crystal; case; theory; remark; result
adsorbed Al(Me-amd)(CH₃) on the aluminum-terminated (10-11) face of Ni₂Al₃; Me-amd: N,N'-dimethylacetamidinate; r2SCAN+rVV10//rev-vdW-DF2; the same calculation in rev-vdW-DF2 missed its lab check; ΔE_form (ref. Al(s), CH₄(g), NH₃(g), H₂(g)) 2.32 eV
clean Si(001)-2×1, with its top layer of Sb; neutral Pb atom on Si's site, 2.36 nm² cell; rev-vdW-DF2//r2SCAN+rVV10; r2SCAN+rVV10 missed its lab check; "E_seg(9→2), negative = favourable -0.53 eV; segregation energy from layer 9 to layer 3 (between dimer rows), negative if favorable -0.36 eV; ΔE(9→4) between dimer rows, negative when favorable -0.26 eV; E_seg(9→4), site below a dimer row, negative = favourable 0.13 eV; ΔE_seg (L9 → L6), <0 favourable -0.02 eV"
amorphous In-Zn-O with In:Zn = 1:2; "Zn atom (bonded to 4 O; 3.00 Å from the defect) at an O vacancy with two H 4.1 and 4.2 Å away (charge 0; as two H on metals; the missing O was bonded to 4 In; the metals nearest to the vacant site are In at 2.3 Å, In at 2.6 Å, In at 2.6 Å, In at 2.8 Å and Zn at 3.0 Å)"; r2SCAN meta-GGA; "not checked against measurements; a learned potential made the glass; with the core hole its sign may differ"; "initial-state Zn 1s core-level binding energy shift relative to the Zn average in the defect-free film -0.26 eV; Zn 1s BE shift (initial state only, same atom, defective minus pristine) -0.06 eV"
otherwise H-terminated Si(110); "reaction Ge2H5* + H* → GeH2* + GeH4(g) (elimination from an adsorbed fragment; the group's GeH3 leaves with the other site's H, and its Ge atom bonds to that site) at two bonded surface atoms (Si-Ge2H5 and Si-H), computational cell spanning 1.25 nm^2"; rev-vdW-DF2//r2SCAN+rVV10; not checked against measurements; "energy of reaction including desorption of the gaseous product 1.79 eV; energy change to the adsorbed products, before desorption 1.62 eV; ΔE_des (gaseous product) 0.18 eV"